{"compound": "O vacancy in the near-interface region of a SiO₂/Si₃N₄ heterostructure", "system": "2.6 Å into the amorphous SiO2 from interface 2, at a site bonded to 2 Si, Fermi level at the VBM of amorphous Si3N4, against O2 molecules", "method": "HISS", "remark": "one site in one model; not checked against measurements", "formation energy, charge state +1 [eV]": 4.47, "formation energy, charge state 0 [eV]": 5.04}
{"compound": "clean (111) surface of copper", "system": "tricarbonyl(trimethylenemethane)ruthenium adsorbed on a full inhibitor layer of 2,2,6,6-tetramethyl-3,5-heptanedione (enol) (bound by Hthd → C11H19O2* + ½ H2; 1.3 per nm²), less one molecule per cell,, 1.48 nm² cell", "method": "rev-vdW-DF2//r2SCAN+rVV10", "remark": "not checked against measurements; the inhibitors move aside, over an unknown barrier", "molecular E_ads, negative for exothermic adsorption [eV]": -0.68}
{"compound": "gaseous Mo(NMe2)3", "system": "name: tris(dimethylamido)molybdenum", "method": "binary-encounter-Bethe (BEB) theory on Hartree-Fock orbitals with an ωB97M-V threshold", "remark": "not checked against measurements; Hartree-Fock's electronic state may differ from DFT's", "maximum total electron-impact ionization cross section [Å²]": 28.3, "electron energy at the ionization cross section maximum [eV]": 76}
{"compound": "gaseous tricarbonyl(2,3-dimethylbutadiene)ruthenium (Ru(dmbd)(CO)3)", "system": "C atom (bonded to 2 H, C and Ru; one of 2 alike), isolated molecule", "method": "RPBE ΔSCF on r2SCAN+rVV10 geometries", "remark": "its lab check passed, but lacked some of these elements", "C 1s XPS binding energy on the vacuum scale with single-line experimental calibration [eV]": 289.76, "C 1s core-level shift with respect to C bound to 4 H atoms in gaseous CH₄ [eV]": -1.08}
{"compound": "slab model of the tetragonal HfO₂ (100) surface (P42/nmc, free-standing, 8 cation layers)", "system": "indexed on a 3.6 × 3.6 × 5.2 Å cell, with 5 H2O taken up on each face per 37 Å² cell", "method": "PBEsol on r2SCAN+rVV10 geometries", "remark": "the same calculation in r2SCAN+rVV10 missed its lab check; it may have no barrier to the lower form; rough, as the bare film leaves this phase; only metastable", "E_ads per H₂O on the clean slab (negative if exothermic) [eV]": -0.989}
{"compound": "AlF(a) → Al(a) + F(a) dissociation step on the Ir(111) facet", "method": "harmonic transition-state theory on RPBE//rev-vdW-DF2", "200 °C forward rate constant, log10(k/s⁻¹)": -16.5, "300 °C forward rate constant, log10(k/s⁻¹)": -11.5, "400 °C forward rate constant, log10(k/s⁻¹)": -7.9, "log10 of the backward rate constant in site⁻¹ s⁻¹ at 300 °C and unit coverages": 11.0, "log10 of the reactive sticking coefficient at 300 °C": -1.5}
{"compound": "amorphous InGaZnO₄", "system": "O atom (neighbours Ga at 2.00 Å (which has 4 O), Zn at 2.08 Å (4 O), In at 2.09 Å (4 O), Zn at 2.14 Å (4 O); 3.72 Å from the defect) at interstitial H (charge -1; as H on metal; nearest metals Zn at 1.6 Å, Ga at 1.9 Å, Zn at 2.7 Å, Zn at 3.0 Å and Zn at 3.6 Å)", "method": "LAK ΔSCF on r2SCAN geometries", "remark": "not checked against measurements; a learned potential made the glass; usually not the lowest form at this charge; without the cell's charged background, about 0.2 eV higher per unit of positive charge", "O 1s core-level binding energy shift relative to the O average in the defect-free film [eV]": 0.38}
{"compound": "NH₂N(a) → NHN(a) + H(a) on the Ni(111) facet", "method": "optB88-vdW//rev-vdW-DF2", "remark": "not checked against measurements", "energy of reaction with all species adsorbed separately [eV]": 0.19}
{"compound": "amorphous 10:1:1 indium-gallium-zinc oxide", "system": "O atom (bonded to 3 In and 1 Ga; to 2 In and 1 Ga without the defect; 2.83 Å from the defect) at an O vacancy holding one H (charge -1; as H on metal; the missing O was bonded to 2 In and 1 Ga; nearest metals Ga at 2.0 Å, In at 2.7 Å, In at 3.0 Å, In at 3.1 Å and In at 3.4 Å)", "method": "LAK on r2SCAN geometries", "remark": "such values missed their lab check; a learned potential made the glass; it may ionize in a larger cell; metals trap two of the electrons, and in HSE06 such forms are almost never as stable as charge +1; includes a lasting rearrangement of the glass", "¹⁷O QCC (C_Q) [MHz]": 2.26}
{"compound": "a-SiO₂ (4.1 OH/nm²)", "system": "reaction O-H* + MoO2Cl2 → O-MoO2Cl* + HCl at a full inhibitor layer of (3-aminopropyl)triethoxysilane (bound by APTES + H* → SiC7H18NO2* + C2H6O; 1.4 per nm²), 1.45 nm² cell", "method": "ωB97M-V//r2SCAN+rVV10", "remark": "not checked against measurements; one patch of a glass that a learned potential made; the separated products may be too high; the slab has a lower form", "energy of the separated products relative to the separated reactants [eV]": -0.20}
{"compound": "Ti(OiPr)4 adsorbed on bare Mo(110)", "system": "coverage 0.65 per nm², intact", "method": "vdW-DF2", "d_min(O_ads-Mo_surf) [Å]": 2.22}
{"compound": "aqueous Si(OH)₃-NHSi(CH₃)₃ + HF₂⁻ reaction (Si–N cleavage, SiCN cluster model)", "system": "3 further explicit waters, etchant at 1 mol/L, associative path", "method": "LC-ωPBE-D3(BJ)/SMD//B3LYP-D4", "remark": "this method missed its lab check", "ΔG(separated reactants → reactant complex) at 25 °C [kJ mol⁻¹]": 16.4, "first transition-state free energy referenced to the reactants at infinite separation (silicon–fluorine bond formation, 25 °C) [kJ mol⁻¹]": 48.2, "free energy ΔG of the reaction intermediate referenced to infinitely separated reactants (adduct, 25 °C) [kJ mol⁻¹]": -0.8, "Gibbs free energy of TS2 (Si–N bond cleavage) relative to the separated reactants at 25 °C [kJ mol⁻¹]": 10.9, "Gibbs free energy of the product complex relative to the separated reactants at 25 °C [kJ mol⁻¹]": -22.8}
{"compound": "gas-phase dissociative electron attachment e⁻ + WCp(CO) → W(CO) + Cp⁻", "method": "B2GP-PLYP-D3(BJ)//ωB97X-D3(BJ)", "remark": "not checked against measurements; a ground state's spin is unsure", "reaction threshold energy from thermochemistry at 0 K [eV]": 2.97}
{"compound": "gas-phase reaction Co(Me-amd)3 → Co(Me-amd)2 + Me-amd", "system": "Me-amd: N,N'-dimethylacetamidinato", "method": "ωB97M-V//PBE0-D3(BJ)", "remark": "not checked against measurements; the functionals disagree widely; a ground state's spin is unsure", "bond-breaking enthalpy at 298 K [kJ mol⁻¹]": 169.1, "G(products) − G(reactants) at 298 K and 1 bar [kJ mol⁻¹]": 102, "G(products) − G(reactants) at 500 K and 1 bar [kJ mol⁻¹]": 53, "G(products) − G(reactants) at 700 K and 1 bar [kJ mol⁻¹]": 4}
{"compound": "Sr/Si co-substituted wurtzite GaN with cation-site fractions of 8.33% Sr and 8.33% Si", "system": "stress-free, one quasi-random Ga40Sr4Si4N48 cell", "method": "LDA", "remark": "the same calculation in r2SCAN+rVV10 missed its lab check", "ε_xx^∞ (x ⊥ c)": 5.85, "optical dielectric constant along the c-axis": 6.04}
{"compound": "amorphous In₂O₃", "system": "O atom (bonded to 4 In; 3.50 Å from the defect) at interstitial H (charge -1; as H on metal; nearest metals In at 1.8 Å, In at 2.0 Å, In at 2.5 Å, In at 3.3 Å and In at 3.7 Å)", "method": "r2SCAN", "remark": "not checked against measurements; a learned potential made the glass; usually not the lowest form at this charge; without the cell's charged background, about 0.2 eV higher per unit of positive charge; with the core hole its sign may differ", "ΔE_B(O 1s, initial state) with respect to the pristine-film O average [eV]": 0.54, "O 1s BE shift (initial state only, same atom, defective minus pristine) [eV]": 0.07}